Computed values

Crystal & System & Theory & Remark & C_Q (e²qQ/h) of ¹⁷O [MHz] \\
\hline
low-density non-crystalline InGaZnO$_{4}$ (mass density 5.24 g/cm³) & O atom (bonded to 1 In, 1 Ga and 1 Zn; 3.17 Å from the defect) at an O vacancy holding one H (charge +1; as H on metal; the missing O was bonded to 2 In and 2 Zn; nearest metals In at 2.2 Å, Zn at 2.3 Å, Zn at 3.2 Å, In at 3.3 Å and Ga at 3.5 Å) & LAK on r²SCAN geometries & such values missed their lab check; a learned potential made the glass; includes a lasting rearrangement of the glass & 5.30 \\